| Formula | Case | Theory | Remark | Result |
|---|---|---|---|---|
| interstitial H in amorphous Ga-Zn oxide (Ga:Zn = 2:1) | 168-atom sample no. 7 | HISS + transition-state theory with r2SCAN prefactors | a learned potential made the glass; the activation energy is too high, to judge by measurements | log10 of the defect's diffusivity in cm²/s (charge +1, at 100 °C) -16.7; log10 of the defect's diffusivity in cm²/s (charge +1, at 200 °C) -13.7; log10 of the defect's diffusivity in cm²/s (charge +1, at 300 °C) -11.8; log10 of the defect's diffusivity in cm²/s (charge +1, at 400 °C) -10.4 |
| interstitial hydrogen in amorphous indium silicon zinc oxide (In:Si:Zn = 3:1:2) | 145-atom sample no. 6 | r2SCAN + transition-state theory | a learned potential made the glass; the activation energy is too high, to judge by measurements on In-Ga-Zn oxides | log10 of the defect's diffusivity in cm²/s (at 100 °C, Fermi level at the conduction band minimum, with trapping at charge -1) -15.3; log10 of the defect's diffusivity in cm²/s (at 200 °C, Fermi level at the conduction band minimum, with trapping at charge -1) -12.5; log10 of the defect's diffusivity in cm²/s (at 300 °C, Fermi level at the conduction band minimum, with trapping at charge -1) -10.7; log10 of the defect's diffusivity in cm²/s (at 400 °C, Fermi level at the conduction band minimum, with trapping at charge -1) -9.5 |
| interstitial hydrogen in amorphous indium gallium tin oxide (In:Ga:Sn = 4:1:1) | 155-atom sample no. 4 | HSE06 + transition-state theory with r2SCAN prefactors | a learned potential made the glass; the activation energy is too high, to judge by measurements on In-Ga-Zn oxides | log10 of the defect's diffusivity in cm²/s (charge +1, at 100 °C) -21.0; log10 of the defect's diffusivity in cm²/s (charge +1, at 200 °C) -16.7; log10 of the defect's diffusivity in cm²/s (charge +1, at 300 °C) -13.9; log10 of the defect's diffusivity in cm²/s (charge +1, at 400 °C) -12.0 |
| oxygen vacancy in low-density amorphous InGaZnO4 (5.53 g/cm³) | 168-atom sample no. 3 | DD-PBE0 + transition-state theory with r2SCAN prefactors | a learned potential made the glass; not checked against measurements; corrected for the glass's own relaxation | log10 of the defect's diffusivity in cm²/s (charge +2, at 100 °C) -18.2; log10 of the defect's diffusivity in cm²/s (charge +2, at 200 °C) -14.6; log10 of the defect's diffusivity in cm²/s (charge +2, at 300 °C) -12.4; log10 of the defect's diffusivity in cm²/s (charge +2, at 400 °C) -10.8 |
| interstitial hydrogen in amorphous indium gallium zinc oxide (In:Ga:Zn = 2:1:1) | mean over samples | HISS + transition-state theory with r2SCAN prefactors | a learned potential made the glass; the activation energy is too high, to judge by measurements | log10 of the defect's diffusivity in cm²/s (at 100 °C, Fermi level at the conduction band minimum, with trapping at charge -1) -19.4; log10 of the defect's diffusivity in cm²/s (at 200 °C, Fermi level at the conduction band minimum, with trapping at charge -1) -15.5 |
| interstitial hydrogen in amorphous indium gallium zinc oxide (In:Ga:Zn = 5:1:3) | 168-atom sample no. 2 | HSE06 + transition-state theory with r2SCAN prefactors | a learned potential made the glass; the activation energy is too high, to judge by measurements | log10 of the defect's diffusivity in cm²/s (charge +1, at 100 °C) -21.6 |
| an O vacancy in amorphous Ga-Zn oxide (Ga:Zn = 5:1) | 174-atom sample no. 4 | HSE06 + transition-state theory with r2SCAN prefactors | a learned potential made the glass; not checked against measurements; corrected for the glass's own relaxation | log10 of the defect's diffusivity in cm²/s (at 100 °C, Fermi level at the conduction band minimum, with trapping at charge 0) -37.6 |
| interstitial hydrogen in amorphous indium gallium zinc oxide (In:Ga:Zn = 1:3:6) | 154-atom sample no. 1 | HSE06 (relaxed in HSE06) + transition-state theory with r2SCAN prefactors | a learned potential made the glass; the activation energy is too high, to judge by measurements | log10 of the defect's diffusivity in cm²/s (at 100 °C, Fermi level at the conduction band minimum, with trapping at charge -1) -16.5; log10 of the defect's diffusivity in cm²/s (at 200 °C, Fermi level at the conduction band minimum, with trapping at charge -1) -13.3; log10 of the defect's diffusivity in cm²/s (at 300 °C, Fermi level at the conduction band minimum, with trapping at charge -1) -11.3; log10 of the defect's diffusivity in cm²/s (at 400 °C, Fermi level at the conduction band minimum, with trapping at charge -1) -9.8 |
| interstitial H in amorphous In-Ga-O with an In/Ga atomic ratio of 1/5 | 180-atom sample no. 1 | HSE06 (relaxed in HSE06) + transition-state theory with r2SCAN prefactors | a learned potential made the glass; the activation energy is too high, to judge by measurements | log10 of the defect's diffusivity in cm²/s (charge +1, at 100 °C) -20.0 |
| interstitial H in amorphous Sn-Zn-O with an Sn/Zn atomic ratio of 1/1 | 155-atom sample no. 2 | HSE06 + transition-state theory with r2SCAN prefactors | a learned potential made the glass; the activation energy is too high, to judge by measurements on In-Ga-Zn oxides | log10 of the defect's diffusivity in cm²/s (charge +1, at 100 °C) -17.1; log10 of the defect's diffusivity in cm²/s (charge +1, at 200 °C) -13.9; log10 of the defect's diffusivity in cm²/s (charge +1, at 300 °C) -11.9; log10 of the defect's diffusivity in cm²/s (charge +1, at 400 °C) -10.5 |
| interstitial H in amorphous Sn-Zn oxide (Sn:Zn = 1:2) | 154-atom sample no. 2 | r2SCAN + transition-state theory | a learned potential made the glass; the activation energy is too high, to judge by measurements on In-Ga-Zn oxides | log10 of the defect's diffusivity in cm²/s (at 100 °C, Fermi level at the conduction band minimum, with trapping at charge -1) -14.4; log10 of the defect's diffusivity in cm²/s (at 200 °C, Fermi level at the conduction band minimum, with trapping at charge -1) -11.4; log10 of the defect's diffusivity in cm²/s (at 300 °C, Fermi level at the conduction band minimum, with trapping at charge -1) -9.5; log10 of the defect's diffusivity in cm²/s (at 400 °C, Fermi level at the conduction band minimum, with trapping at charge -1) -8.3 |
| interstitial H in amorphous Ga-Zn oxide (Ga:Zn = 1:5) | 150-atom sample no. 7 | DD-PBE0 + transition-state theory with r2SCAN prefactors | a learned potential made the glass; the activation energy is too high, to judge by measurements | log10 of the defect's diffusivity in cm²/s (at 200 °C, Fermi level at the conduction band minimum, with trapping at charge -1) -15.5 |
| interstitial H in amorphous In-Mg oxide (In:Mg = 5:1) | 145-atom sample no. 4 | HSE06 + transition-state theory with r2SCAN prefactors | a learned potential made the glass; the activation energy is too high, to judge by measurements on In-Ga-Zn oxides | log10 of the defect's diffusivity in cm²/s (charge +1, at 100 °C) -14.0; log10 of the defect's diffusivity in cm²/s (charge +1, at 200 °C) -11.4; log10 of the defect's diffusivity in cm²/s (charge +1, at 300 °C) -9.7; log10 of the defect's diffusivity in cm²/s (charge +1, at 400 °C) -8.5 |
| H interstitial in amorphous Ga2O3 | 180-atom sample no. 4 | HSE06 (relaxed in HSE06) + transition-state theory with r2SCAN prefactors | a learned potential made the glass; the activation energy is too high, to judge by measurements | log10 of the defect's diffusivity in cm²/s (charge +1, at 100 °C) -16.7; log10 of the defect's diffusivity in cm²/s (charge +1, at 200 °C) -13.6 |
| interstitial H in amorphous Ga-Zn-O with an Ga/Zn atomic ratio of 1/1 | 162-atom sample no. 5 | HSE06 + transition-state theory with r2SCAN prefactors | a learned potential made the glass; the activation energy is too high, to judge by measurements | log10 of the defect's diffusivity in cm²/s (at 100 °C, Fermi level at the conduction band minimum, with trapping at charge -1) -15.0; log10 of the defect's diffusivity in cm²/s (at 200 °C, Fermi level at the conduction band minimum, with trapping at charge -1) -12.2 |
| an O vacancy in amorphous In-Ga-Zn oxide (In:Ga:Zn = 3:2:1) | mean over samples | HSE06 (relaxed in HSE06) + transition-state theory with r2SCAN prefactors | a learned potential made the glass; not checked against measurements | log10 of the defect's diffusivity in cm²/s (charge +2, at 100 °C) -19.8 |